Compound, Space group, Theory, Theoretical Eg [eV], measured
Ag2BiKNa3Sb, Pm, HSE06 hybrid DFT, 0.99, -
rock-salt indium monoselenide, Fm-3m, HSE12s, 0.00, InSe (phase not stated): band gap 1.25 eV
ordered Sb2Te0.5Se2.5, Cm, BEEF-vdW, 0.40, -
HfMo2O8, P-3m1, HSE06 hybrid DFT, 4.74, -